r²SCAN+U gives La2NiSnO6 (P21/c) an average frequency weighted by the La partial VDOS of 131 cm⁻¹, an average frequency weighted by the Ni partial VDOS of 215 cm⁻¹, an average frequency weighted by the Sn partial VDOS of 221 cm⁻¹ and an average frequency weighted by the O partial VDOS of 391 cm⁻¹.
DFT (r2SCAN) gives CaLu2O4 (#62) an average frequency weighted by the Ca partial VDOS of 199 cm⁻¹, an average frequency weighted by the Lu partial VDOS of 141 cm⁻¹ and an average frequency weighted by the O partial VDOS of 396 cm⁻¹.
DFT (r2SCAN) gives Rb2CuV2O4(PO4)2 (#14) an average frequency weighted by the Rb partial VDOS of 72 cm⁻¹, an average frequency weighted by the Cu partial VDOS of 210 cm⁻¹, an average frequency weighted by the V partial VDOS of 376 cm⁻¹, an average frequency weighted by the P partial VDOS of 636 cm⁻¹ and an average frequency weighted by the O partial VDOS of 485 cm⁻¹.
DFT (r2SCAN) predicts that monoclinic PrAl3(BO3)4 has an average frequency weighted by the Pr partial VDOS of 139 cm⁻¹, an average frequency weighted by the Al partial VDOS of 412 cm⁻¹, an average frequency weighted by the B partial VDOS of 914 cm⁻¹ and an average frequency weighted by the O partial VDOS of 546 cm⁻¹.
DFT (r2SCAN) predicts that Sr2HfSnO6 (#14) has an average frequency weighted by the Sr partial VDOS of 131 cm⁻¹, an average frequency weighted by the Hf partial VDOS of 170 cm⁻¹, an average frequency weighted by the Sn partial VDOS of 226 cm⁻¹ and an average frequency weighted by the O partial VDOS of 404 cm⁻¹.
DFT (r2SCAN) gives La6TeO12 (#148) an average frequency weighted by the La partial VDOS of 141 cm⁻¹, an average frequency weighted by the Te partial VDOS of 243 cm⁻¹ and an average frequency weighted by the O partial VDOS of 372 cm⁻¹.
DFT (r2SCAN) predicts that CoNb3S6 (#182) has an average frequency weighted by the Co partial VDOS of 156 cm⁻¹, an average frequency weighted by the Nb partial VDOS of 207 cm⁻¹ and an average frequency weighted by the S partial VDOS of 302 cm⁻¹.
DFT (r2SCAN) predicts that Cs2ZnH4 (#62) has an average frequency weighted by the Cs partial VDOS of 54 cm⁻¹, an average frequency weighted by the Zn partial VDOS of 124 cm⁻¹ and an average frequency weighted by the H partial VDOS of 854 cm⁻¹.
r²SCAN+U predicts that KNiP3O9 (#146) has an average frequency weighted by the K partial VDOS of 118 cm⁻¹, an average frequency weighted by the Ni partial VDOS of 222 cm⁻¹, an average frequency weighted by the P partial VDOS of 639 cm⁻¹ and an average frequency weighted by the O partial VDOS of 534 cm⁻¹.
r²SCAN+U predicts that KCrF3 (#12) has an average frequency weighted by the K partial VDOS of 115 cm⁻¹, an average frequency weighted by the Cr partial VDOS of 249 cm⁻¹ and an average frequency weighted by the F partial VDOS of 240 cm⁻¹.
r²SCAN+rVV10 gives BaGeP2 (#122) an average frequency weighted by the Ba partial VDOS of 80 cm⁻¹, an average frequency weighted by the Ge partial VDOS of 183 cm⁻¹ and an average frequency weighted by the P partial VDOS of 247 cm⁻¹.
r²SCAN+rVV10 predicts that SrYAuTe3 (#11) has an average frequency weighted by the Sr partial VDOS of 102 cm⁻¹, an average frequency weighted by the Y partial VDOS of 132 cm⁻¹, an average frequency weighted by the Au partial VDOS of 43 cm⁻¹ and an average frequency weighted by the Te partial VDOS of 100 cm⁻¹.